Calculated properties

1. bare monoclinic HfO2(-111), reaction Hf* + Hacac(g) → Hf(acac)* + H* (on O) at a top Hf atom (originally bonded to 6 O), 1.31 nm² cell: rev-vdW-DF2//r²SCAN+rVV10 (remark: not checked against measurements) ligand uptake energy (negative = exothermic) -2.39 eV
2. gas-phase dissociative electron attachment e⁻ + Ga(NMe2)3 → Ga(NMe2)2 + NMe2⁻: ωB97M-V//ωB97X-D3(BJ) (remark: not checked against measurements) thermochemical threshold E<sub>th</sub>(0 K) 2.71 eV
3. glassy phosphosilicate network of composition Si<sub>32</sub>P<sub>4</sub>O<sub>74</sub> with 0.125 P atoms per Si, one Xe atom: rev-vdW-DF2 on r²SCAN+rVV10 geometries (remark: not checked against measurements; the glass is a bond-switching model; in some cells the gas only turns or shifts at the saddle, or counted from a lower form of the glass) activation energy for permeation, from the gas phase to the top of the easiest path through the glass (median of 5 cells) 2.35 eV, median diffusion activation energy E<sub>D</sub> (5 cells, maximum along the most favourable pathway through the glass, measured from the most stable site) 2.40 eV
4. V in place of S in free-standing 2H-MoS<sub>2</sub> (monolayer): r²SCAN+rVV10 (remark: not checked against measurements) neutral defect formation energy referenced to bcc V and α-S 3.72 eV
5. sapphire (Al<sub>2</sub>O<sub>3</sub>), P-for-O substitution, 1E20 defects/cm3 of charge +5, P shifted off its lattice site (interstitial-like, adjacent vacancy), no phonon scattering by carriers, single-mode RTA, 300 K: HSE06 (partly with r²SCAN force constants) + T-matrix and Boltzmann transport (remark: the same calculation in r2SCAN missed its lab check on dopants that give free carriers; the defect's scattering is probably a little low) 50% accumulation frequency of the lattice thermal conductivity 3.4 THz, cutoff phonon mean free path for 50% accumulation of κ<sub>lat</sub> 47 nm
6. gas-phase reaction Al(CH3)3 + SiF(OSiH3)3 → Al(CH3)2F + Si(CH3)(OSiH3)3, second reactant: a molecular model of a fluoride; surface modeled: silica: transition-state theory with Eckart tunneling on r²SCAN-D4//ωB97X-D3(BJ) (remark: not checked against measurements) log10 rate constant (cm3 molecule-1 s-1, 100 °C, high-P limit) -22.0, log10 rate constant (cm3 molecule-1 s-1, 200 °C, high-P limit) -20.7, log10 rate constant (cm3 molecule-1 s-1, 300 °C, high-P limit) -19.8, log10 rate constant (cm3 molecule-1 s-1, 400 °C, high-P limit) -19.2
7. gas-phase oxidative addition Ir(EtCp) + HI → IrH(EtCp)I: PBE0-D3(BJ)//ωB97X-D3(BJ) (remark: the same calculation in ωB97M-V missed its lab check on transition metals' reaction enthalpies; strong spin-orbit coupling is left out) enthalpy change from reactants to products at 298 K -387.3 kJ mol⁻¹
8. gas-phase ion-pair formation e⁻ + Mo(MeCp)(NO) → Mo(MeCp)⁺ + NO⁻ + e⁻: PBE0-D3(BJ)//ωB97X-D3(BJ) (remark: not checked against measurements; a ground state's spin is unsure) thermochemical threshold E<sub>th</sub>(0 K) 8.95 eV